Simulation summary

compound & symmetry & system & method & phonon-limited resistivity at 77 K by Ziman's formula in r2SCAN, with any correction for spin-orbit coupling [μΩ cm] \\
\hline
IrY$_3$O & No. 63 & - & the Boltzmann equation for a metal (r²SCAN, scaled by Ziman's formula, with PBEsol's spin-orbit correction) & 17.09 \\
Hf2MoSi2 & P4/mbm & - & the Boltzmann equation for a metal (r²SCAN, scaled by Ziman's formula, with PBEsol's spin-orbit correction) & 7.95 \\
HfTlTe$_2$ & No. 164 & - & the Boltzmann equation for a metal (r²SCAN, scaled by Ziman's formula, with PBEsol's spin-orbit correction) & 15.79 \\
Hf3ZnO & Cmcm & - & the Boltzmann equation for a metal (r²SCAN, scaled by Ziman's formula, with PBEsol's spin-orbit correction) & 8.52 \\
Au$_4$Pt$_2$Ca & No. 139 & - & the Boltzmann equation for a metal (r²SCAN, scaled by Ziman's formula, with PBEsol's spin-orbit correction) & 5.15 \\
HgReTi$_2$ & No. 225 & spin-orbit: if heavy & the Boltzmann equation for a metal (r²SCAN, scaled by Ziman's formula, with PBEsol's spin-orbit correction) & 4.88 \\
HfMg$_2$Sc$_2$ & No. 139 & - & the Boltzmann equation for a metal (r²SCAN, scaled by Ziman's formula, with PBEsol's spin-orbit correction) & 6.41 \\
Sc2BiTe & R-3m & - & the Boltzmann equation for a metal (r²SCAN, scaled by Ziman's formula, with PBEsol's spin-orbit correction) & 5.37 \\